{"formula": "As vacancy near the Al₂O₃/In-terminated InAs(001) interface", "case": "8.2 Å into the InAs from interface 2, the lower cation-terminated (001) face of InAs against Al2O3, at a site bonded to 4 In", "xc": "HISS", "remark": "one site in one model; a charge may be bound only by the small cell; the same calculation in HSE06 missed its lab check", "effective U for charge state -1 [eV]": 0.64}
{"formula": "oxygen vacancy (V_O) in the vicinity of the Al₂SiO₅/GaN(0001) interface", "case": "depth 0.8 Å in the amorphous Al₂SiO₅ from interface 1 (Ga-polar (0001) GaN/a-Al₂SiO₅), site with 2 Al and 1 Ga neighbours", "xc": "hybrid DFT (HSE06)", "remark": "one site in one model; a lower structure may be missing; this method missed its lab check", "effective U for charge state +1 [eV]": 0.25}
{"formula": "near-interface carbon interstitial in SiO₂/4H-SiC(11̄00)", "case": "a-SiO₂, distance to interface 1 = 5.7 Å, q = +2: bonds to 1 O + 1 Si, q = -2: bonds to 1 O + 2 Si", "xc": "TASK", "remark": "one site in one model; includes a wider rearrangement of the stack; its depth differs with its charge; the same calculation in HSE06 missed its lab check", "effective U for charge state +1 [eV]": 0.21}
{"formula": "V_Al near the SiO₂/Al₀.₂₅Ga₀.₇₅N interface on the polar faces of Al₀.₂₅Ga₀.₇₅N", "case": "3.1 Å from interface 1 toward the Al₀.₂₅Ga₀.₇₅N bulk, metal-polar (0001) Al₀.₂₅Ga₀.₇₅N/SiO₂ boundary, bonds to 4 N", "xc": "TASK", "remark": "one site in one model; the defect moves or rebonds away from this site; not converged with the cell's size; a broken-symmetry spin state; the same calculation in HSE06 missed its lab check", "effective U for charge state +2 [eV]": -0.71}